Simulation summary

Formula & Symmetry & System & Method & Remark & Result \\
\hline
amorphous In-Zn oxide (In:Zn = 1:5) & - & metal with a share of the trapped electrons at interstitial H (charge -1; with two electrons trapped on metals) & HSE06 ΔSCF on r2SCAN geometries & not checked against measurements; a learned potential made the glass; most sites may ionize in a larger cell; some sites include a lasting rearrangement of the glass; most sites are probably less stable than at charge +1 & site-to-site variation (1σ) in the Zn 2p core-level shift across the 30 sites where the atom in question is Zn 0.31 eV \\
the reaction CH3C(O)2CC(O)O* → CH3C(O)O* + CC(O)O* on Rh(100) & - & - & rev-vdW-DF2 & not checked against measurements & ΔE_r (each adsorbed species calculated separately) -0.72 eV \\
amorphous In-Ga-Zn-O (In:Ga:Zn = 1:1:2) & - & In atom (with a share of the trapped electrons; neighbours O at 2.13, 2.18, 2.24 and 2.39 Å; nearest metal Ga at 2.73 Å; 1.68 Å from the defect) at an O vacancy (charge 0; the missing O was bonded to 2 In and 1 Ga; nearest metals Ga at 1.5 Å, In at 1.7 Å, In at 2.2 Å, Ga at 3.3 Å and Ga at 3.5 Å) & HSE06 on r2SCAN geometries & such values missed their lab check, which had only other elements; a learned potential made the glass & ¹¹⁵In NMR quadrupolar coupling parameter C_Q -248 MHz; asymmetry η_Q of the quadrupole coupling tensor 0.26 \\
cubic copper & Fm3̄m & indium atoms randomly occupying copper lattice sites, mean over directions with stationary atoms, 5.8 defects for every 100 sites of the host lattice & PBEsol + Kubo-Greenwood & - & residual (zero-temperature) resistivity 3.7 uOhm cm; concentration-normalised residual resistivity of the defects 0.64 μΩ cm per % of sites \\
CF₂ adsorbed on GaAs(100)-(2×2), ending in As dimers with one H each & - & non-dissociative adsorption, θ = 0.78 nm⁻² & r2SCAN+rVV10 & not checked against measurements; at best metastable, as a reacted form is lower in r2SCAN+rVV10; a bond of the surface opens & E_ad (negative values indicate attraction to the surface) -1.40 eV \\
cubic boron nitride & F4̄3m & N vacancy, net charge +1 e & PBEsol (partly with r2SCAN force constants) + T-matrix & not checked against measurements; the defect's scattering is probably a little low; a charged defect's resonance can depend on the cell's size; from a small supercell, whose images affect the defect strongly; a lower structure may have been missed; this charge state may not be the stable one & lowest phonon scattering resonance frequency (sharp or broad) from phase-shift analysis 12 THz \\
pre-reactive complex for the silylation reaction RuF₅ + SiHCl₃ → Ru(SiCl₃)F₄ + HF in the gas phase & - & quartet PES & r2SCAN-D4//ωB97X-D3(BJ) & not checked against measurements & enthalpy relative to the separated reactants at 298 K -79.0 kJ mol⁻¹ \\
a-In₂O₃ & - & O atom (bonded to 4 In at 2.08 to 2.29 Å) (the higher in coupling of 2 such), defect-free quenched configuration #6 & r2SCAN & such values missed their lab check; a learned potential made the glass & ¹⁷O quadrupole coupling C_Q (eQV_zz/h) 2.28 MHz; asymmetry η_Q of the quadrupole coupling tensor 0.87 \\